## LaAsS3 (P2_1/m)
DFT-r2SCAN results
nearest neighbours (As–S): 2.23 Å
nearest neighbours (La–S): 2.97 Å

## RbTiSn2Cl8 (P-1)
r2SCAN+U+rVV10 results
electron mass (at 21° from [011]): 14 m_e
electron mass (at 9° from [11−1]): 20 m_e
electron mass (at 26° from [1−11]): 42 m_e